Crystal, Case, Functional, Result
the first transition state in the aqueous cleavage of the Si-Ge bond of Si(GeH3)(OH)2-GeH3 (a cluster model of SiGe) by OH⁻, "6 further explicit waters, etchant at 1 mol/L, associative path; at this point: Si-O forms and H transfer", ωB97M-V/SMD//B3LYP-D4, Si-Ge Wiberg bond order (bond to the leaving group) 0.91; intrinsic atomic orbital charge on the central Si 1.15 e; intrinsic atomic orbital charge on the leaving Ge 0.16 e; Si-O Wiberg bond order (forming bond) 0.10
the second transition state in the aqueous cleavage of the Si-Ge bond of Si(OH)3-Ge(GeH3)3 (a cluster model of SiGe) by HF2⁻, "3 further explicit waters, etchant at 1 mol/L, associative path; at this point: Si-Ge breaks", ωB97M-V/SMD//B3LYP-D4, Si-Ge Wiberg bond order (bond to the leaving group) 0.43; intrinsic atomic orbital charge on the central Si 1.81 e; intrinsic atomic orbital charge on the leaving Ge -0.39 e
the transition state in the aqueous cleavage of the Si-Ge bond of Si(GeH3)3-GeH3 (a cluster model of SiGe) by acid hydrolysis with H3O⁺, "3 further explicit waters, etchant at 1 mol/L, direct path with no adduct; at this point: Si-O forms, Si-Ge breaks and 2 H transfers", ωB97M-V/SMD//B3LYP-D4, Si-Ge Wiberg bond order (bond to the leaving group) 0.12; intrinsic atomic orbital charge on the central Si 0.45 e; intrinsic atomic orbital charge on the leaving Ge -0.30 e; Si-O Wiberg bond order (forming bond) 0.53
the first intermediate in the aqueous oxidation of the Si-Ge bond of SiH(OH)2-GeH3 (a cluster model of SiGe) by H2O2 with HF, "3 further explicit waters, etchant at 1 mol/L, its parts already together, multistep oxidation; at this point: adduct", ωB97M-V/SMD//B3LYP-D4, Si-Ge Wiberg bond order (bond to the leaving group) 0.88; intrinsic atomic orbital charge on the central Si 1.25 e; intrinsic atomic orbital charge on the leaving Ge 0.12 e
"first saddle point for oxidation of the Si-Ge bond of Si(GeH3)(OH)2-GeH3, a cluster model of SiGe, by H2O2 in water", "6 further explicit waters, etchant at 1 mol/L, multistep oxidation; at this point: Si-O forms and H transfer", ωB97M-V/SMD//B3LYP-D4, Si-Ge Wiberg bond order (bond to the leaving group) 0.89; intrinsic atomic orbital charge on the central Si 1.16 e; intrinsic atomic orbital charge on the leaving Ge 0.14 e; Si-O Wiberg bond order (forming bond) 0.37